r2SCAN on r2SCAN+rVV10 geometries predicts that one He atom in amorphous phase of SnO₂ (min.-energy site, 1 cell, d(center–nearest atom) = 2.41 Å in pristine glass, min. contact d(He···O) = 2.47 Å) (remark: not checked against measurements; a learned potential made the glass) has a solution energy (from the free gas, negative if bound) of 0.18 eV.
PBEsol on r2SCAN geometries gives an extra Na atom in amorphous Ta2N (relaxed from the largest voids, mean over sites) (remark: not checked against measurements; a learned potential made the glass; the glass settled further at some sites; an estimate, as the glass settled further at some sites) a solution energy (against bulk Na) of 1.80 eV.
r²SCAN gives the point defect Gaᵢ in ZrB₂ [P6/mmm, No. 191] (remark: not checked against measurements; may not be converged with the cell's size; it pushes an atom of B off its site) a solution energy (against bulk Ga) of 7.86 eV.
r2SCAN on r2SCAN+rVV10 geometries predicts that one H2O molecule in amorphous phase of Hf₂Si₂O₅N₂ (min.-energy site, 1 cell, d(center–nearest atom) = 2.22 Å in pristine glass, min. contact d(H···O) = 1.61 Å) (remark: not checked against measurements; a learned potential made the glass; bonds of the glass change; for the intact gas, which may also react with the glass) has a solution energy (from the free gas, negative if bound) of -1.55 eV.